Crystal	Space group	Functional	Result	expt.
Zn$_2$AlAsO$_6$	P-31m, No. 162	r²SCAN+rVV10	atomic volume 11 Å3/atom	-
(001)-oriented TiO$_2$ surface	C2, No. 5	r²SCAN	γ$_{surf}$ 0.5 J m-2	TiO2 (rutile, P42/mnm): mean surface energy = 2.2 J/m² (anhydrous surface)